First-principles data

formula & space group & functional & result \\
\hline
KNaI$_{2}$O$_{6}$ & R3, #146 & DFT (r2SCAN) & electronic permittivity 3.19; lowest optical vibration at Γ 65 cm⁻¹; highest vibration at Γ, with the longitudinal shift 818 cm⁻¹; mean frequency of the polar vibrations 99 cm⁻¹ \\
lithium hexafluoroniobate & Fm$\bar{3}$m, #225 & DFT (r2SCAN) & density 2.97 g/cm³; energy above competing phases -80 meV/atom; cohesive energy 5.04 eV/atom \\